- P32 Pb1 Si8 Sn8 Zn15 (space group #81): r²SCANh density 4.14 g/cc
- Li2BiSbO6 (space group P2221): r2SCAN meta-GGA density 6.35 g/cc, energy relative to competing phases 17 meV atom⁻¹, cohesive energy per atom 4.09 eV atom⁻¹
- Ga1 Rb1 S2 (space group #15): r²SCAN+rVV10 density 3.51 g/cc, energy relative to competing phases -83 meV atom⁻¹, cohesive energy per atom 3.76 eV atom⁻¹
- Zr2AlSi2 (space group Immm): r2SCAN meta-GGA density 5.14 g/cc, energy relative to competing phases 4 meV atom⁻¹, cohesive energy per atom 5.65 eV atom⁻¹, density of states at the Fermi energy 0.41 per eV per atom
- B2 Ta1 W1 (space group #26): r2SCAN meta-GGA density 14.90 g/cc, energy relative to competing phases 8 meV atom⁻¹, cohesive energy per atom 7.68 eV atom⁻¹, density of states at the Fermi energy 0.36 per eV per atom
- Na1 S3 Th2 (space group #12): r2SCAN meta-GGA density 6.96 g/cc, cohesive energy per atom 5.57 eV atom⁻¹, density of states at the Fermi energy 0.338 per eV per atom
- Gd1 O4 Ta1 (space group #15): r2SCAN meta-GGA density 8.82 g/cc, energy relative to competing phases -58 meV atom⁻¹, cohesive energy per atom 7.37 eV atom⁻¹
- H1 S6 Sn2 Ta3 (space group #193): r²SCAN+rVV10 density 6.79 g/cc, energy relative to competing phases 94 meV atom⁻¹, cohesive energy per atom 5.29 eV atom⁻¹, density of states at the Fermi energy 0.17 per eV per atom
- CoAl2O4 (space group Fd-3m): r²SCAN+U density 4.41 g/cc, energy relative to competing phases -54 meV atom⁻¹ [observed: density = 4370 kg/m³ (291 K)]
- Bi2PtO4 (space group P-1): r²SCAN+D4 density 10.75 g/cc
- Gd4 La2 O9 (space group #12): r2SCAN meta-GGA density 7.60 g/cc, energy relative to competing phases 32 meV atom⁻¹, cohesive energy per atom 6.98 eV atom⁻¹
- Co1 Ga2 Lu2 Ru1 (space group #26): r2SCAN meta-GGA density 10.21 g/cc, energy relative to competing phases 30 meV atom⁻¹, cohesive energy per atom 4.76 eV atom⁻¹, density of states at the Fermi energy 0.70 per eV per atom
- Ti3B4 (space group Immm): r2SCAN meta-GGA density 4.58 g/cc, energy relative to competing phases -3 meV atom⁻¹, cohesive energy per atom 6.54 eV atom⁻¹, density of states at the Fermi energy 0.30 per eV per atom [observed: density = 4.56 g/cm³ (orthorhombic, theoretical density)]
- Ca4 Fe1 Ni3 O8 (space group #166): r²SCAN+U density 4.78 g/cc
- Ac1 Cl1 O1 (space group #129): r2SCAN meta-GGA density 7.14 g/cc, energy relative to competing phases -235 meV atom⁻¹, cohesive energy per atom 6.07 eV atom⁻¹ [observed: density = 7.23 g/cm³ (298 K)]
- HfZr2Ge3Sb2Te (space group P4/nmm): r²SCAN+rVV10 density 8.34 g/cc, energy relative to competing phases 7 meV atom⁻¹, cohesive energy per atom 5.04 eV atom⁻¹, density of states at the Fermi energy 0.23 per eV per atom
- F1 Ir2 K1 P2 (space group #139): r2SCAN meta-GGA density 6.04 g/cc, energy relative to competing phases 244 meV atom⁻¹, cohesive energy per atom 4.96 eV atom⁻¹, density of states at the Fermi energy 0.16 per eV per atom
- Nd2 O4 Sr1 (space group #63): DFT (PBEsol) density 6.42 g/cc, energy relative to competing phases 60 meV atom⁻¹
- Ta3Ag (space group C2/m): r2SCAN meta-GGA density 15.13 g/cc, cohesive energy per atom 6.61 eV atom⁻¹, density of states at the Fermi energy 0.938 per eV per atom
- WPtAg (space group R-3m): r2SCAN meta-GGA density 16.78 g/cc, energy relative to competing phases 181 meV atom⁻¹, cohesive energy per atom 5.50 eV atom⁻¹, density of states at the Fermi energy 0.61 per eV per atom
- Ba2 Co1 Mo1 O6 (space group #225): r²SCAN+U density 6.56 g/cc, energy relative to competing phases -36 meV atom⁻¹
- Ca1 Co2 Si2 (space group #129): r2SCAN meta-GGA density 4.87 g/cc, energy relative to competing phases 99 meV atom⁻¹, cohesive energy per atom 4.62 eV atom⁻¹, density of states at the Fermi energy 0.58 per eV per atom
- C4 Ga1 Ti8 (space group #87): r2SCAN meta-GGA density 4.80 g/cc, energy relative to competing phases 54 meV atom⁻¹, cohesive energy per atom 6.20 eV atom⁻¹, density of states at the Fermi energy 0.59 per eV per atom
- CoRuSbTe3 (space group P21): r²SCAN+rVV10 density 8.66 g/cc, energy relative to competing phases 76 meV atom⁻¹, cohesive energy per atom 3.90 eV atom⁻¹